| formula | system | method | remark | formation energy at the Fermi energy of the electrode, using the F<sub>2</sub> molecule as the chemical potential reference [eV] |
|---|---|---|---|---|
| interstitial F in a stack of monoclinic HfO2(010) between TiN(001) electrodes with 3.7 more O per nm² | 2.6 Å from the electrode's outer plane at interface 1, 9.4×10¹³ per cm² | PBEsol | one site in one model; includes a wider rearrangement of the stack; not checked against measurements | -3.01 |